Calculated properties

crystal & symmetry & system & functional & result \\
\hline
NiTi intermetallic & P2$_{1}$/m & - & DFT (PBE) & density of electronic states g(E) within roughly 0.2 eV on either side of the Fermi level 0.713 states/eV per atom; Fermi velocity averaged over the Fermi surface 2.029 10⁵ m/s \\
delafossite CuRhO$_{2}$ & - & +3% isotropic strain within the (0001) plane & DFT (PBE) & computed min. direct gap 1.036 eV \\
ZnHgSeTe & R3m & - & DFT-LDA & average volume per atom 27.2 A^3/atom \\
K$_{2}$MgHfO$_{4}$ (potassium magnesium hafnium oxide) & C2/m & uniaxial strain ∥ [001]: -2% & DFT (PBEsol) & E$_{strain}$ 2.854 meV atom⁻¹; σ (uniaxial, tension positive) -3.307 GPa \\